Formula  Space group  System  measured  Theory  Remark  Result
V3Ni  Pm-3n  Mn substituting for Ni, 1 in 8  -  GGA-PBEsol  -  mean density of states in a window of roughly ±0.4 eV centred on E_F 1.209 states/eV per atom
intermetallic Co5Pd3 (11-20)  P3m1  6.5 Å film  -  GGA-PBEsol  -  net spin moment 1.26 μB per atom
Ca2Zn11CuGe4  I4/mmm  -  -  r²SCAN  -  computed energy band gap 0.00 eV
magnesium cadmium selenide (Mg2Cd3Se5)  Cm  arsenic dopant on a selenium site (site 1 of 5), 1 in 15  -  HSE06  doubtful: a hybrid seldom loses a moment, so this one has probably kept a false state from its start  computed maximum gap around the Fermi energy 1.638 eV; computed HOMO-LUMO gap 0.000 eV; total spin magnetic moment of the cell 0.000 μ_B; maximum atom-resolved spin moment 0.000 μ_B
CdAl4Sb2As2Se  Pm  -  -  GGA-PBEsol  -  ΔE_f -0.31 eV/atom
CsCl-type VRu  -  -  -  GGA-PBEsol  -  mean density of states in a window of roughly ±0.4 eV centred on E_F 1.606 states/eV per atom
yttrium aluminum nitride (Y3AlN)  Pm-3m  indium dopant on an aluminum site, 1 in 8  -  OFR2  doubtful: it includes the strain energy of another functional's geometry  ΔE_sub -0.54 eV
scandium copper boride (ScCuB)  Cmcm  (100)-oriented surface, 3.4 Å film  -  r²SCAN  -  specific surface energy 2.14 J/m^2
intermetallic FeNi2 (10-10)  P-62m  11.7 Å film  -  HSE12  doubtful: the cells may be in different spin or electronic states, so their differences needn't come from the stated change  E_vac − E_F 4.61 eV
α-MoB2  P6/mmm  Ga substituting for Mo, 1 in 8  -  PBEsol+D3(BJ)  -  ΔE_sub 2.87 eV
vanadium aluminum selenide (V4AlSe8)  F-43m  titanium dopant on a vanadium site, 1 in 8  -  PBEsol+DMFT  -  maximum dynamically screened moment of a d shell in the paramagnetic state 1.824 μ_B; instantaneous d-shell moment (maximum over sites) 2.389 μ_B
AuCuSn2  P-3m1  (10-10) surface, 11.0 Å film  -  HSE06  -  E_vac − E_F 4.40 eV
calcium iron oxide (Ca4FeO5)  I4/m  (100)-oriented surface, 11.0 Å film  -  r²SCAN  -  maximum atom-resolved spin moment 3.523 μ_B
niobium chromium ruthenium nitride (Nb2CrRuN2)  P4mm  (110)-oriented surface, 8.5 Å film  -  r²SCAN  -  E_vac − E_F 3.68 eV
intermetallic Ta3Nb5Co8  Cm  -  -  LDA  -  mean density of states in a window of roughly ±0.4 eV centred on E_F 0.810 states/eV per atom
potassium sodium mercury arsenide (K2Na2HgAs2)  R-3m  (0001)-oriented surface, 9.4 Å film  -  TM  -  VBM depth below vacuum 2.13 eV
Sc5PS4  Immm  (001) surface, 9.1 Å film  -  r²SCAN  -  computed energy band gap 0.00 eV
hafnium zirconium oxide (HfZr5O6)  P-62m  -  -  r²SCAN  -  mean atomic volume 12.8 A^3/atom
4H-SnS2  P63mc  Se substituting for Sn, 25% Se  -  HSE06+D3  -  a-axis lattice constant 3.620 Å; c 12.16 Å; doped-site bond distance d_avg, averaged over the 6 nearest neighbours 2.511 Å; ΔV/V (per-atom volumes) -1.594 %
iron tantalum oxide (FeTa2O6)  C2/m  -  -  GGA-PBEsol  -  lowest ω_opt(Γ) (< 0 if imaginary) -76.38 cm⁻¹
Mg2Hg2Zn3CdS8  Pm  -  -  r²SCAN  -  hole conductivity effective mass (directional harmonic mean) 0.528 mₑ; formation energy referenced to the R3m phases of MgHgZn2S4 and MgHgCd2S4 2.766 meV atom⁻¹
MgCu2SiS3Se  Cm  tellurium dopant on a sulfur site (site 2 of 2), 1 in 12  -  LDA  -  computed maximum gap around the Fermi energy 1.051 eV; computed HOMO-LUMO gap 1.051 eV
palladium gold oxide (PdAuO2)  P63/mmc  -  -  BLYP  -  mean density of states in a window of roughly ±0.4 eV centred on E_F 0.575 states/eV per atom
yttrium indium selenide (YInSe3)  P21/m  -  -  GGA-PBEsol  -  mean atomic volume 29.3 A^3/atom
strontium yttrium gold selenide (SrYAuSe3)  -  (010) film, about 8 Å thick (on the ordered crystal's own axes)  -  rev-vdW-DF2  -  electron affinity 3.92 eV
Zr2Si  I4/mcm  Nb substituting for Zr, 1 in 16  -  mBEEF  -  mean density of states in a window of roughly ±0.4 eV centred on E_F 0.521 states/eV per atom
ScAl2  P63/mmc  (10-10) surface, 9.2 Å film  bulk ScAl2 (C15 (Cu2Mg type), Fd-3m): band gap = 0 eV (a metal, no gap)  HSE06  -  computed energy band gap 0.00 eV
intermetallic Ag2Al  Cm  neutral vacant silver site (site 3 of 4), 36-atom cell, Al-rich  -  r²SCAN  -  defect formation enthalpy ΔH_f 0.69 eV
intermetallic Nb3Mo13  Amm2  neutral vacant molybdenum site (site 5 of 7), 32-atom cell  -  r2SCAN+SOC  -  mean density of states in a window of roughly ±0.4 eV centred on E_F 0.592 states/eV per atom
intermetallic Pt2AgZn2 (100)  P4/mbm  11.0 Å film  -  HSEsol  -  E_vac − E_F 4.73 eV
La2PTe (11-20)  R3m  17.0 Å film  -  r²SCAN  -  E_vac − E_F 2.77 eV
L21 MnFe2Al (110)  -  6.0 Å film  -  GGA-PBEsol  not the ground state  mean density of states in a window of roughly ±0.2 eV centred on E_F 1.564 states/eV per atom; spin polarization near E_F 10.83 %; maximum atom-resolved spin moment 1.709 μ_B